Computed values

Mo (Im3̄m), substitutional-interstitial Ru-C pair (Ru on the Mo site), 108-site supercell, 1.92 Å apart, sharing no host neighbours, C beside 5 Mo by r2SCAN -> d_min(C-Mo) 2.00 Å